First-principles data

crystal & symmetry & case & method & remark & result \\
\hline
ordered TiGa$_{0.25}$Al$_{0.75}$ & No. 47 & - & DFT-r2SCAN & - & DOS at E$_{F}$ 0.788 states/eV per atom \\
WAsI & No. 187 & at 1 GPa & PBE+D3(BJ) & - & DOS at E$_{F}$ 0.782 states/eV per atom \\
Fe2CoNi & P4/mmm & - & DFT-r2SCAN & - & DOS at E$_{F}$ 1.009 states/eV per atom; mean carrier speed at the Fermi energy 2.965 10⁵ m/s; spin polarization near the Fermi level -72.76 %; largest on-site spin moment 3.042 μ_B \\
Ni & P63/mmc & no spin & optB86b-vdW & - & DOS at E$_{F}$ 3.881 states/eV per atom; mean carrier speed at the Fermi energy 1.220 10⁵ m/s \\
NiAg & No. 166 & +3% biaxial strain in the (11-20) plane & DFT-PBEsol & - & DOS at E$_{F}$ 1.068 states/eV per atom; mean carrier speed at the Fermi energy 3.233 10⁵ m/s \\
Si4Ge3C & P-43m & - & DFT-PBE & - & DOS at E$_{F}$ 0.038 states/eV per atom \\
NiSi (nickel monosilicide) & No. 194 & - & DFT-PBE & - & DOS at E$_{F}$ 0.460 states/eV per atom; mean carrier speed at the Fermi energy 7.213 10⁵ m/s \\
HgPb$_{2}$Sn & No. 8 & at 1.5 GPa & DFT-PBEsol & - & DOS at E$_{F}$ 0.487 states/eV per atom; mean carrier speed at the Fermi energy 10.58 10⁵ m/s \\
TaSiC$_{2}$ & No. 115 & on the lattice of VSiC2 & DFT-r2SCAN & - & DOS at E$_{F}$ 0.478 states/eV per atom; mean carrier speed at the Fermi energy 4.487 10⁵ m/s \\
BaAg$_{2}$As$_{2}$ & No. 139 & - & DFT-PBEsol & - & DOS at E$_{F}$ 0.421 states/eV per atom \\
B1 silicon carbide & - & - & DFT (LDA) & - & DOS at E$_{F}$ 0.169 states/eV per atom; mean carrier speed at the Fermi energy 4.728 10⁵ m/s \\
CuO (copper(II) oxide) & No. 225 & - & DFT-r2SCAN & - & DOS at E$_{F}$ 0.717 states/eV per atom; mean carrier speed at the Fermi energy 4.724 10⁵ m/s \\
Cs$_{2}$ZrF$_{4}$Br$_{2}$ & No. 123 & +2% uniaxial strain along [001], other dimensions held & DFT-PBEsol & doubtful & DOS at E$_{F}$ 0.387 states/eV per atom \\
IrPd$_{3}$ & No. 187 & on the lattice of IrRh3 & RPBE & - & DOS at E$_{F}$ 1.641 states/eV per atom \\
CoTe (cobalt(II) telluride) & No. 194 & -0.75% biaxial strain in the (0001) plane & r2SCAN+SOC & - & DOS at E$_{F}$ 0.632 states/eV per atom; strain energy 1.298 meV/atom; average in-plane stress (σ$_{xx}$ + σ$_{yy}$)/2 (tensile > 0) -1.681 GPa \\
TiNb & No. 65 & - & LDA+SOC & - & DOS at E$_{F}$ 1.754 states/eV per atom; mean carrier speed at the Fermi energy 3.499 10⁵ m/s \\
WReS2Se2 & P3m1 & - & DFT (LDA) & - & DOS at E$_{F}$ 0.522 states/eV per atom \\
Mn$_{6}$AuGaC$_{2}$ & No. 123 & +0.5% biaxial strain in the (100) plane & PW91 & - & DOS at E$_{F}$ 0.622 states/eV per atom; spin polarization near the Fermi level -40.57 %; largest on-site spin moment 3.100 μ_B \\
BaAu5 & P6/mmm & - & WC & - & DOS at E$_{F}$ 0.495 states/eV per atom \\
La$_{2}$RuAlO$_{6}$ & No. 123 & - & DFT-PBE & - & DOS at E$_{F}$ 0.291 states/eV per atom; spin polarization near the Fermi level -35.26 %; largest on-site spin moment 0.431 μ_B \\
YHfZr3AlN2 & P3m1 & at 15 GPa & LDA+SOC & - & DOS at E$_{F}$ 0.522 states/eV per atom \\
Sc$_{2}$Zn$_{2}$CP$_{2}$ & No. 187 & -1.2% biaxial strain in the (0001) plane & DFT-PBE & - & DOS at E$_{F}$ 0.193 states/eV per atom; strain energy 3.652 meV/atom; average in-plane stress (σ$_{xx}$ + σ$_{yy}$)/2 (tensile > 0) -2.858 GPa \\
CdGeN$_{2}$ (cadmium germanium nitride) & No. 156 & - & PBEsol+D3(BJ) & - & DOS at E$_{F}$ 0.115 states/eV per atom \\
Bi$_{2}$SbS$_{3}$ & No. 164 & at 0.5 GPa & DFT (LDA) & doubtful & DOS at E$_{F}$ 0.517 states/eV per atom \\